formula & space group & method & shear modulus [GPa] & Young's modulus [GPa] \\
\hline
Nb$_{3}$S$_{4}$ & Pnnm & r²SCAN+rVV10 & 82 & 201 \\